Compound	Space group	Case	Functional	Computed photodiode E_g [eV]
Se₈S	C2, #5	wavelength: 580, thickness: 500, diameter: 5, bias: 0, gap: G0W0, bands: semilocal	G₀W₀@r2SCAN, with r2SCAN's spin-orbit correction	1.77